First-principles data

Task: estimate the DFT-HSE06 result for magnesium rhodium germanide (Mg₄Rh₅Ge) (space group P4/mmm).
Answer: calculated bandgap 0.00 eV

Task: estimate the HSE12s result for the (110) surface of V₂CoPd intermetallic (space group P4/mmm) (film thickness 5.5 Å).
Answer: calculated bandgap 0.00 eV

Task: estimate the HSEsol result for the wurtzite magnesium monosulfide (112̄0) surface (film thickness 14.1 Å).
Answer: calculated bandgap 4.41 eV

Q: What does DFT-PBEsol give for TiVRhGa (space group F-43m)?
A: The calculated bandgap is 0.00 eV.